Q: What does r2SCAN on HSE06 geometries give for a zirconium substitutional on gallium (ZrGa) in zinc-blende GaAs (space group F-43m) (charge 0, spin 1/2, about D2 symmetry, nucleus: As with 4 Ga at 2.44 to 2.45 Å, 6.22 Å from the atom with the most spin, mean of 4 alike) (remark: another electronic state than HSE06's; the isotropic part lacks core polarization; in a test radical the isotropic part was over 25% off the all-electron value)?
A: The A_iso(⁷⁵As) is 12.2 MHz and the axial hyperfine interaction parameter b for ⁷⁵As (where A∥ = a + 2b) is 1.22 MHz.

Task: estimate the r2SCAN-D4//ωB97X-D3(BJ) result for the initial complex of RhCl(PF3)2 with SiH2I2 on the gas-phase ligand-exchange pathway to RhI(PF3)2 + SiH2ClI (S = 0) (remark: not checked against measurements).
Answer: ΔH_298 with respect to the isolated reactants -84.3 kJ/mol

Task: estimate the rev-vdW-DF2 result for the surface reaction NH3* + I* → NH2* + HI* on the Al-terminated Ni2Al3(10-11) surface (remark: not checked against measurements).
Answer: reaction energy for separately adsorbed reactants and products 1.27 eV

Task: estimate the optB88-vdW//rev-vdW-DF2 result for the surface reaction NH3* + I* → NH2* + HI* on the Al-terminated NiAl(100) surface (remark: the same calculation in rev-vdW-DF2 missed its lab check; no saddle, and the path may rise further).
Answer: forward barrier on the proposed reaction coordinate, measured from the reactants adsorbed apart from each other 1.95 eV

Task: estimate the ωB97M-V/C-PCM//B3LYP-D4 result for the aqueous cleavage of the Zn-O bond of Zn(OH)(H2O)2-OSn(OH)3 (a cluster model of an oxide of In, Ga, Zn or Sn, such as IGZO or ITO) by HF with H3O⁺ (3 extra explicit H2O, [preassociated etchant] = 1 M, via initial coordination of the entering group to the metal) (remark: this method missed its lab check; the metal has fewer neighbors than in many solids, so may react far more easily than its film; the metal may hold too few waters; ωB97M-V's barriers on metals are below measured ones; forms with a further bridge, which can be much lower, were left out).
Answer: activation free energy at 25 °C (largest rise from the reactants or any earlier minimum) 54.4 kJ/mol and lg(k/s⁻¹) per bond from Eyring theory at 25 °C and c(preassociated etchant) = 1 mol/L 3.3

Task: estimate the r2SCAN+rVV10 result for the reaction Zn-O + CH3OH → Zn-OCH3 + H-O of one molecule with one Zn-O bond in vitreous InGaZnO4 (at one 1.95 Å bond picked as typical, with the attacked Zn bonded to 4 O, and the leaving O to 2 Zn and 2 In at angles of 93°, 93° and 127° to the bond, before the molecule comes) (remark: a learned potential made the glass).
Answer: Bader atomic charge Q of the attacked zinc centre 1.31 e and net atomic charge of the leaving O from Bader analysis -1.27 e

Q: What does r2SCAN with HSE06 band edges give for Er on Al's site in YAG (Y3Al5O12) (space group Ia-3d) (on the 16a site with 6 O neighbours at a mean 1.92 Å, in the growth that favours it most, with chemical potentials relative to the elements of -1.31 eV for Er and -0.2 eV for Al) (remark: not converged with the cell's size; the guest's 4f shell is frozen; not checked against measurements)?
A: The energy of formation for net charge 0 with the electron chemical potential at the VBM is 1.00 eV and the midgap formation energy is 1.00 eV.

Task: estimate the r2SCAN on r2SCAN+rVV10 geometries result for an N atom (in C6H14N; bonded to 2 C, and to 2 W of the surface) of the adsorbed product of the step SiH3(NiPr2) → SiH3* + NiPr2* on p(2×1)-O/W(110) (0.5 ML, threefold hollow) (coverage 0.88 × 10¹⁴ cm⁻²) (remark: the product may have lower forms).
Answer: Q_Bader of N (ground state) -1.16 e, Bader charge of N with the core hole (hole charge included) -1.15 e and number of electrons gained by the adsorbate on core-hole formation from Bader analysis, which overestimates the charge transfer 0.63

Q: What does r2SCAN on HSE06 geometries give for a carbon substitutional on boron next to a silicon substitutional on boron (CB–SiB) in cubic BN (charge +1, spin 1/2, about Cs symmetry, nucleus: Si with 4 N at 1.63 to 1.69 Å, part of the defect, 2.84 Å from the atom with the most spin) (remark: this charge is never the stable one)?
A: The Voronoi spin population of the atom is 0.005 electrons.

Q: What does r2SCAN give for an O atom (bonded to 1 In and 2 Ga; 3.11 Å from the defect) at interstitial H (charge -1; as H on metal; nearest metals Ga at 1.6 Å, In at 2.3 Å, In at 2.9 Å, In at 3.5 Å and In at 3.6 Å) in amorphous In-Ga oxide (In:Ga = 2:1) (remark: such values missed their lab check; a learned potential made the glass; usually not the lowest form at this charge; includes a lasting rearrangement of the glass)?
A: The NQCC C_Q for ¹⁷O is 4.36 MHz and the quadrupolar asymmetry is 0.28.

Q: What does r2SCAN give for an O atom (bonded to 1 In and 2 Ga; 3.43 Å from the defect) at interstitial H (charge -1; as H on metal; nearest metals In at 1.8 Å, In at 2.0 Å, Ga at 2.8 Å, Ga at 2.8 Å and In at 3.2 Å) in amorphous In-Ga oxide (In:Ga = 1:5) (remark: not checked against measurements; a learned potential made the glass; usually not the lowest form at this charge; includes a lasting rearrangement of the glass; without the cell's charged background, about 0.2 eV higher per unit of positive charge; with the core hole its sign may differ)?
A: The O 1s BE shift (initial state only) vs. mean O BE of the defect-free film is -0.52 eV and the O 1s BE shift (initial state only, same atom, defective minus pristine) is -0.24 eV.

Task: estimate the binary-encounter-Bethe (BEB) theory on Hartree-Fock orbitals with an ωB97M-V threshold result for gaseous Si(SiH3)3 (name: tris(silyl)silicon) (remark: this method missed its lab check).
Answer: σ_max (total electron-impact ionization) 16.9 Å²